Simulation summary

near-interfacial V_O defect with one H atom added, a-HfO2 on a-Al2O3, a-Al2O3 side of interface 1, d = 1.9 Å
functional: HSE06
remark: one site in one model; the passivant doesn't stay bonded at the defect
total spin magnetic moment (q = +3): 0.00 μ_B
nearest-neighbor distance of the H atom, to O, charge state +3: 0.964 Å
intrinsic atomic orbital (IAO) partial charge of H in charge state +3: 0.42 e

V_S+F near the h-BN/1L-MoS2 interface, 1.5 Å from interface 1 in monolayer MoS2
functional: HSE06+D3(BJ)
remark: one site in one model
total spin magnetic moment (q = 0): 1 μ_B
nearest-neighbor distance of the F atom, to Mo, charge state 0: 2.134 Å
intrinsic atomic orbital (IAO) partial charge of F in charge state 0: -0.52 e
largest atomic Hirshfeld spin population, on Mo, charge state 0: 0.79 μ_B

an O vacancy with added NH near the interface of orthorhombic HfO2(100) on amorphous SiO2, 0.7 Å into the orthorhombic HfO2 from interface 1
functional: HSE06
remark: one site in one model; the passivant doesn't stay bonded at the defect; its depth differs with its charge
total spin magnetic moment (q = +4): 0.00 μ_B

Al vacancy near the interface of Si3N4 on polar Al0.25Ga0.75N surfaces, Al0.25Ga0.75N (000-1) N-face against Si3N4, interface 2, 1.4 Å into Al0.25Ga0.75N, site bonded to 4 N
functional: HSE06
remark: one site in one model
total spin magnetic moment (q = +1): 0.00 μ_B
closest N–N distance across the vacancy at charge +1: 1.24 Å

one Br atom on free-standing graphene with a divacancy whose 4 rim atoms each carry one H, at the transition state for permeation
functional: r2SCAN+rVV10
total magnetic moment: 0.00 μ_B

V_O near the interface of amorphous Al2O3 deposited on monolayer WSe2, site in the amorphous Al2O3 film, 3.8 Å off interface 2, CN = 3 (Al)
functional: HSE06+D3(BJ)
remark: one site in one model
total spin magnetic moment (q = 0): 0.00 μ_B
closest Al–Al distance across the vacancy at charge 0: 2.98 Å

Ga-on-Al substitution close to the Al2O3/GaN(0001) heterointerface, 1.7 Å into amorphous Al2O3 from interface 1 (Ga face, (0001), of GaN), site bonded to 5 O
functional: HSE06
remark: one site in one model
total spin magnetic moment (q = 0): 0.00 μ_B
nearest-neighbor distance of the Ga atom, to O, charge state 0: 1.827 Å
intrinsic atomic orbital (IAO) partial charge of Ga in charge state 0: 1.17 e

an As dangling bond (backed by two Ga and one In) with added Cl near the interface of Al2O3 on In0.5Ga0.5As(110), 0.6 Å into the In0.5Ga0.5As from interface 1, the upper (110) face of In0.5Ga0.5As against Al2O3
functional: HSE06
remark: one site in one model; the passivant doesn't stay bonded at the defect; the defect moves or rebonds away from this site; its depth differs with its charge
total spin magnetic moment (q = -1): 1 μ_B
nearest-neighbor distance of the Cl atom, to Al, charge state -1: 2.243 Å
intrinsic atomic orbital (IAO) partial charge of Cl in charge state -1: -0.22 e
largest atomic Hirshfeld spin population, on As, charge state -1: 0.67 μ_B

O interstitial near the SiO2/GaN(1-100) interface, at a depth of 0.7 Å in amorphous SiO2 from interface 1, first shell of 2 Ga + 1 Si for defect charge +2 and 1 Ga + 1 Si for -2
functional: HSE06
remark: one site in one model
total spin magnetic moment (q = -1): 1 μ_B
nearest-neighbor distance of the O atom, to Si, charge state -1: 1.607 Å
intrinsic atomic orbital (IAO) partial charge of O in charge state -1: -0.81 e
largest atomic Hirshfeld spin population, on N, charge state -1: 0.63 μ_B

near-interface O vacancy in HfO2/GaAs(110), 5.4 Å into amorphous HfO2 from interface 1, the upper GaAs(110) face against HfO2, site bonded to 3 Hf
functional: HSE06
remark: one site in one model
total spin magnetic moment (q = +2): 0.00 μ_B
closest Hf–Hf distance across the vacancy at charge +2: 3.35 Å

a regular C-C bond with added Cl near the interface of SiO2 on the polar faces of 4H-SiC (model 4), 1.1 Å into the 4H-SiC from interface 1, the Si face, (0001), of 4H-SiC against SiO2
functional: HSE06
remark: one site in one model; the passivant doesn't stay bonded at the defect; the defect moves or rebonds away from this site
total spin magnetic moment (q = +1): 0.00 μ_B
nearest-neighbor distance of the Cl atom, to C, charge state +1: 1.703 Å
intrinsic atomic orbital (IAO) partial charge of Cl in charge state +1: 0.16 e

one Ag interstitial in hydrogenated amorphous silicon carbide, a-SiC:H, at 42% H, total cell charge +1, mean over cells of the lowest-energy site
functional: r²SCAN
remark: the glass is a bond-switching model
net spin moment: 0.0 μ_B